CdSnSe2 (space group R3m) | r²SCAN+D3(BJ) | calculated bandgap energy: 0.60 eV
ordered In0.75Ga0.25Te (space group R-3m) | PBEsol | calculated bandgap energy: 0.00 eV
SrVO3 (space group P21/m), (010) surface, 4.0 Å film | HSE06 | calculated bandgap energy: 3.30 eV
In5N2P3(0 1 0) slab (space group Cm), 3.9 Å film | optB88-vdW | calculated bandgap energy: 1.65 eV
Cu7Zn2, (10-10) film, about 12 Å thick, with Ni for the outermost Cu | HSE06 | calculated bandgap energy: 0.00 eV
ordered In0.75Ga0.25P0.75Sb0.25(0 1 0) slab (space group Amm2), 12.5 Å film | HSE06 | calculated bandgap energy: 0.74 eV
Pt2AuZn6 (space group C2/m), (010) surface, 7.6 Å film | r²SCAN+SOC | calculated bandgap energy: 0.00 eV
TiMnO4 (space group I-4m2), (100) surface, 3.7 Å film | vdW-DF-C09 | calculated bandgap energy: 0.71 eV